| Crystal | Space group | Functional | Remark | low-field Hall coefficient R0 for H ∥ a at T = 295 K [×10⁻¹⁰ m³/C] | Normal Hall coefficient at 295 K in a weak magnetic field parallel to c (negative for n-type conduction) [×10⁻¹⁰ m³/C] | Ordinary RH at 295 K (low-field limit, directional average, negative if electron-like) [×10⁻¹⁰ m³/C] | Phonon-limited Hall mobility at 295 K from direction-averaged transport coefficients [cm²/(V s)] |
|---|---|---|---|---|---|---|---|
| AlB2 | P6/mmm, hexagonal | RPBE + Boltzmann transport with electron-phonon scattering | the same calculation in r2SCAN missed its lab check on Hall coefficients for a constant mean free path | -1.73 | -0.008 | -1.16 | 30 |